{"formula": "RbNa2AcI6", "sg": "R3", "case": "neutral I vacancy (3-fold site), 30-atom cell", "xc": "r²SCAN", "average nearest-neighbor outward relaxation at the defect site [Å]": -0.365, "displacement d_max of the most displaced host atom [Å]": 1.762}
{"formula": "Li2AuGe", "sg": "F-43m", "case": "neutral antisite lithium on the gold sublattice (Li_Au), 32 atoms per supercell", "xc": "r²SCAN", "average nearest-neighbor outward relaxation at the defect site [Å]": -0.008, "displacement d_max of the most displaced host atom [Å]": 0.042}
{"formula": "Cr3HfTi2N6", "sg": "P3m1", "case": "neutral vacancy on the titanium sublattice (V_Ti) (site 2 of 2), 48 atoms per supercell", "xc": "r²SCAN", "average nearest-neighbor outward relaxation at the defect site [Å]": 0.081, "displacement d_max of the most displaced host atom [Å]": 0.121}
{"formula": "Li2YBiTe4", "sg": "P2/m", "case": "neutral antisite lithium on the tellurium sublattice (Li_Te) (next to 2 Bi, 3 Li and 1 Y), 32 atoms per supercell", "xc": "r²SCAN", "average nearest-neighbor outward relaxation at the defect site [Å]": 0.073, "displacement d_max of the most displaced host atom [Å]": 0.902}
{"formula": "K2YScTe4", "sg": "P2/m", "case": "neutral vacancy on the yttrium sublattice (V_Y), 32 atoms per supercell", "xc": "r²SCAN", "average nearest-neighbor outward relaxation at the defect site [Å]": -0.053, "displacement d_max of the most displaced host atom [Å]": 0.173}
{"formula": "monoclinic iron(III) niobate", "sg": "P2/c", "case": "neutral vacancy on the iron sublattice (V_Fe), 24 atoms per supercell", "xc": "r²SCAN", "average nearest-neighbor outward relaxation at the defect site [Å]": 0.174, "displacement d_max of the most displaced host atom [Å]": 0.254}
{"formula": "Mo2SSe2Te", "sg": "P-6m2", "case": "neutral Mo-on-Se antisite (site 1 of 2), 36-atom cell", "xc": "r2SCAN+rVV10", "average nearest-neighbor outward relaxation at the defect site [Å]": -0.163, "displacement d_max of the most displaced host atom [Å]": 0.176}
{"formula": "BaCaMg", "sg": "I4mm", "case": "neutral vacancy on the barium sublattice (V_Ba), 27 atoms per supercell", "xc": "r²SCAN", "average nearest-neighbor outward relaxation at the defect site [Å]": -0.019, "displacement d_max of the most displaced host atom [Å]": 0.212}
{"formula": "Zr3Cr2N5", "sg": "C2/m", "case": "neutral vacancy on the chromium sublattice (V_Cr), 30 atoms per supercell", "xc": "r²SCAN", "average nearest-neighbor outward relaxation at the defect site [Å]": 0.156, "displacement d_max of the most displaced host atom [Å]": 0.202}
{"formula": "Ca2Ni3P4", "sg": "P-4m2", "case": "neutral antisite nickel on the phosphorus sublattice (Ni_P) (5-fold site), 36 atoms per supercell", "xc": "r²SCAN", "average nearest-neighbor outward relaxation at the defect site [Å]": 0.066, "displacement d_max of the most displaced host atom [Å]": 0.090}
{"formula": "Cd2ZnS2Te", "sg": "Cm", "case": "neutral vacancy on the zinc sublattice (V_Zn), 36 atoms per supercell", "xc": "r²SCAN", "average nearest-neighbor outward relaxation at the defect site [Å]": -0.036, "displacement d_max of the most displaced host atom [Å]": 0.249}
{"formula": "Ta3Mo5", "sg": "Cmmm", "case": "neutral Mo-on-Ta antisite (site 1 of 2), 32-atom cell", "xc": "r²SCAN", "average nearest-neighbor outward relaxation at the defect site [Å]": -0.024, "displacement d_max of the most displaced host atom [Å]": 0.025}
{"formula": "Ge6STe5", "sg": "P1", "case": "neutral antisite tellurium on the germanium sublattice (Te_Ge) (site 5 of 6), 24 atoms per supercell", "xc": "PBEsol", "average nearest-neighbor outward relaxation at the defect site [Å]": 0.551, "displacement d_max of the most displaced host atom [Å]": 0.562}
{"formula": "BiSb2Te4", "sg": "R-3m", "case": "neutral vacancy on the bismuth sublattice (V_Bi), 28 atoms per supercell", "xc": "r2SCAN+D3(BJ)", "average nearest-neighbor outward relaxation at the defect site [Å]": -0.010, "displacement d_max of the most displaced host atom [Å]": 0.339}
{"formula": "indium(I) bromide", "sg": "Cmcm", "case": "neutral vacancy on the indium sublattice (V_In), 24 atoms per supercell", "xc": "PBEsol", "average nearest-neighbor outward relaxation at the defect site [Å]": 0.022, "displacement d_max of the most displaced host atom [Å]": 0.104}
{"formula": "Ga2Al4P3As3", "sg": "Pmm2", "case": "neutral vacancy on the aluminum sublattice (V_Al) (site 2 of 4), 24 atoms per supercell", "xc": "PBEsol", "average nearest-neighbor outward relaxation at the defect site [Å]": -0.160, "displacement d_max of the most displaced host atom [Å]": 0.207}
{"formula": "Ga5Al3AsSb7", "sg": "Pmm2", "case": "neutral antisite gallium on the aluminum sublattice (Ga_Al) (site 2 of 3), 32 atoms per supercell", "xc": "r²SCAN", "average nearest-neighbor outward relaxation at the defect site [Å]": -0.011, "displacement d_max of the most displaced host atom [Å]": 0.011}
{"formula": "Ti3SnN", "sg": "Cmcm", "case": "neutral vacancy on the titanium sublattice (V_Ti) (15-fold site), 30 atoms per supercell", "xc": "r²SCAN", "average nearest-neighbor outward relaxation at the defect site [Å]": 0.060, "displacement d_max of the most displaced host atom [Å]": 0.061}
{"formula": "ScRu3Sn2", "sg": "P-3m1", "case": "neutral Sc-on-Sn antisite (site 1 of 3), 36-atom cell", "xc": "r²SCAN", "average nearest-neighbor outward relaxation at the defect site [Å]": -0.005, "displacement d_max of the most displaced host atom [Å]": 0.029}
{"formula": "Ca3Cu2O5", "sg": "Immm", "case": "neutral vacancy on the copper sublattice (V_Cu), 50 atoms per supercell", "xc": "r²SCAN", "average nearest-neighbor outward relaxation at the defect site [Å]": 0.150, "displacement d_max of the most displaced host atom [Å]": 0.200}
{"formula": "Ac4CoCl5", "sg": "C2/m", "case": "neutral vacancy on the chlorine sublattice (V_Cl) (6-fold site), 30 atoms per supercell", "xc": "r²SCAN", "average nearest-neighbor outward relaxation at the defect site [Å]": -0.043, "displacement d_max of the most displaced host atom [Å]": 0.228}
{"formula": "strontium hexafluorogermanate", "sg": "R-3", "case": "neutral vacancy on the germanium sublattice (V_Ge), 32 atoms per supercell", "xc": "PBEsol", "average nearest-neighbor outward relaxation at the defect site [Å]": -0.492, "displacement d_max of the most displaced host atom [Å]": 2.184}
{"formula": "SnGeSi6", "sg": "Amm2", "case": "neutral antisite germanium on the silicon sublattice (Ge_Si) (next to 2 Ge and 2 Si), 64 atoms per supercell", "xc": "r²SCAN", "average nearest-neighbor outward relaxation at the defect site [Å]": 0.038, "displacement d_max of the most displaced host atom [Å]": 0.038}
{"formula": "Zn5SSe3Te", "sg": "Cm", "case": "neutral Te-on-Se antisite (site 2 of 3), 30-atom cell", "xc": "r²SCAN", "average nearest-neighbor outward relaxation at the defect site [Å]": 0.129, "displacement d_max of the most displaced host atom [Å]": 0.134}